cesium peroxide in Cmce, (110) surface, 10.6 Å thick; LDA (remark: doubtful: it includes the strain energy of another functional's geometry); surface energy γ: 0.34 J m⁻²
Ca2RhIn3 in R-3m; r2SCAN; electronic DOS in a window of about ±0.4 eV centered on the Fermi energy: 0.488 states/eV per atom
TiIr2In in P4/mmm, (110) surface, 10.5 Å thick; PBEsol; electronic DOS in a window of about ±0.2 eV centered on the Fermi energy: 0.571 states/eV per atom
TiV4W in F-43m, Nb substituting for W, 1 in 4; LAK; electronic DOS in a window of about ±0.4 eV centered on the Fermi energy: 1.497 states/eV per atom
B2 CoFe in Pm-3m; LDA; electronic DOS in a window of about ±0.4 eV centered on the Fermi energy: 1.063 states/eV per atom; spin polarization ratio near the Fermi energy: -67.07 %; largest local spin magnetic moment μ_spin: 2.560 μB [experiment: ordered moment = 3.05 μB (ordered CsCl type, for Fe, approximate)]
LaSbP2 in Cm, (010) surface, 4.0 Å thick; LAK; electron affinity: 4.79 eV
In3Se4 in R-3m; rVV10; electronic DOS in a window of about ±0.2 eV centered on the Fermi energy: 0.188 states/eV per atom
Sc4InGeC2 in P-6m2, (11-20) surface, 8.2 Å thick; r2SCAN; WF: 2.86 eV
ZrTi2Sn2Se10 in C2/m, two-dimensional structure, 1 layer thick; HSE06+D3(BJ); electron affinity: 5.20 eV
Hg3STe2 in Cmc21, (100) surface, 6.7 Å thick; Stillinger-Weber (force field); surface energy γ: 0.45 J m⁻²
MgPb3S2Se2 in R3m, (11-20) surface, 8.2 Å thick; PBEsol; surface energy γ: 0.36 J m⁻²
AuZnPd2In2 in Cm; PET-MAD-S 1.6 (machine-learned potential); V/N: 17.2 Å3/atom
La3PdGe3 in Imm2; BEEF-vdW; electronic DOS in a window of about ±0.2 eV centered on the Fermi energy: 0.834 states/eV per atom
Sr4PbSe5 in I4/m, neutral Pb antisite on the Sr site (PbSr), 30-site supercell, all Δμ = 0 relative to the elemental phases; PBEsol; defect formation enthalpy ΔHf: 3.13 eV
Al5As4Sb in Imm2, neutral Li interstitial, 30-atom cell; r2SCAN; maximum host-atom displacement: 0.082 angstrom
Nb3Ir in Pm-3n, Lu substituting for Ir, 6.25% Lu; r²SCAN+D3(BJ)-ATM+SOC; electronic DOS in a window of about ±0.4 eV centered on the Fermi energy: 0.673 states/eV per atom
SrPdAs in Cmcm; HSE06; calculated E_gap: 0.00 eV
ScFe4As2 in P42/mnm; PBEsol; V/N: 12.8 Å3/atom
Sr2ScO3Cl in P4/nmm; MACE-MPA-0 (machine-learned potential); G_Hill: 40.79 GPa; Hill Young's modulus EH: 102.9 GPa; single-crystal elastic constant C11: 139.8 GPa; single-crystal elastic constant C12: 61.40 GPa; single-crystal elastic constant C13: 39.49 GPa; single-crystal elastic constant C33: 102.5 GPa
Ba2Pt6GaAs in R-3m; HSE06; electronic DOS in a window of about ±0.4 eV centered on the Fermi energy: 0.304 states/eV per atom
MnSnSe4 in C2/m, two-dimensional structure, number of layers: 2; LDA; net spin moment: 0.44 Bohr magnetons per atom
lanthanum cobalt oxyphosphide in P4/nmm, (100) surface, 7.8 Å thick; LDA (remark: doubtful: it includes the strain energy of another functional's geometry); surface energy γ: 1.22 J m⁻²
Sc2SbSe in Pnma; HISS; calculated E_gap: 0.00 eV
CaLaCo4Ge4 in P4/mmm; r2SCAN; ΔEf: -0.46 eV atom⁻¹